First-principles data

gas-phase silylation Cu(P(CH3)3)(acac) + Si2H6 → Cu(P(CH3)3)(SiH3) + SiH3OC(CH3)(CHC(CH3)(O)), acac: acetylacetonate | r2SCAN-D4//ωB97X-D3(BJ) (remark: not checked against measurements) | enthalpy change of the reaction at 298 K 60.2 kJ mol⁻¹
gas-phase conversion of Ir(acac)(cod) to IrH(SiHCl2)(acac)(cod) via oxidative addition of SiH2Cl2, acac: acetylacetonate, cod: 1,5-cyclooctadiene | ωB97M-V//ωB97X-D3(BJ) (remark: this method missed its lab check on transition metals' reaction enthalpies) | enthalpy change of the reaction at 298 K -82.1 kJ mol⁻¹ | ΔG_rxn (100 °C, 1 bar) -14.0 kJ mol⁻¹ | ΔG_rxn (200 °C, 1 bar) 5.0 kJ mol⁻¹ | ΔG_rxn (300 °C, 1 bar) 23.9 kJ mol⁻¹ | ΔG_rxn (400 °C, 1 bar) 42.7 kJ mol⁻¹
ligand-exchange pathway from NiCl2 + AlI3 to NiClI + AlClI2 in the gas phase | r2SCAN-D4//ωB97X-D3(BJ) (remark: not checked against measurements) | enthalpy change of the reaction at 298 K -34.1 kJ mol⁻¹
gas-phase protolysis Cu(hfac)(vtms) + H2O2 → Cu(vtms)(OOH) + Hhfac, Hhfac: hexafluoroacetylacetone (enol), hfac: hexafluoroacetylacetonate, vtms: vinyltrimethylsilane, SiC5H12 | ωB97M-V//ωB97X-D3(BJ) (remark: this method missed its lab check on transition metals' reaction enthalpies) | enthalpy change of the reaction at 298 K 121.5 kJ mol⁻¹ | ΔG_rxn (100 °C, 1 bar) 108.9 kJ mol⁻¹ | ΔG_rxn (200 °C, 1 bar) 105.2 kJ mol⁻¹ | ΔG_rxn (300 °C, 1 bar) 101.3 kJ mol⁻¹ | ΔG_rxn (400 °C, 1 bar) 97.4 kJ mol⁻¹
gas-phase abstraction from Zn(C2H5)2 by atomic chlorine to form Zn(CH3CH)(C2H5) and HCl | CCSD(T)//ωB97X-D3(BJ) | enthalpy change of the reaction at 298 K -28.6 kJ mol⁻¹
gas-phase ligand exchange Ti(N(CH3)2)2Cl2 + Al(CH3)3 → Ti(N(CH3)2)(CH3)Cl2 + Al(N(CH3)2)(CH3)2 | r2SCAN-D4//ωB97X-D3(BJ) (remark: not checked against measurements) | enthalpy change of the reaction at 298 K 31.2 kJ mol⁻¹
protonolysis reaction TaBr5 + (CH3)2NNH2 → Ta(CH3N(CH3)NH)Br4 + HBr in the gas phase | r2SCAN-D4//ωB97X-D3(BJ) (remark: the same calculation in ωB97M-V missed its lab check on transition metals' reaction enthalpies) | enthalpy change of the reaction at 298 K -23.6 kJ mol⁻¹
ligand-exchange pathway from SiF4 + SiH2Cl2 to SiHF3 + SiHCl2F in the gas phase | PW6B95-D3(BJ)//ωB97X-D3(BJ) (remark: not checked against measurements) | enthalpy change of the reaction at 298 K -0.9 kJ mol⁻¹